Ga8La2MgCa in No. 115 (2/2 SL) was studied in DFT (PBEsol), where its density of states within about 0.4 eV of the Fermi energy equals 0.568 states/eV per atom.
Within r2SCAN+rVV10, O1-TiLiS2 is found to have a density of states within about 0.4 eV of the Fermi energy of 0.489 states/eV per atom.
Zr6PtPd in Pm-3 was studied in r2SCAN meta-GGA, where its density of states within about 0.4 eV of the Fermi energy equals 1.057 states/eV per atom.
Within LAK, Co2NiPdSi4 in P1 (2 + 2 superlattice) is found to have a density of states within about 0.4 eV of the Fermi energy of 0.347 states/eV per atom.